Formula, Theory, Remark, Result, observed
polar orthorhombic ZrO2, DFT-PBE, doubtful: it includes the strain energy of another functional's geometry, E_form -3.40 eV/atom, "ZrO2 (baddeleyite, P21/c): formation enthalpy = -258.2 kcal/mol, or -3.732 eV/atom"
D019 SnMg3, DFT-PBEsol, -, lattice parameter along the a axis 6.266 angstrom; unit-cell parameter c 5.197 angstrom; crystal density 3.601 g/cm3; ⟨dNN⟩ 3.127 angstrom; minimum interatomic distance 3.124 angstrom, -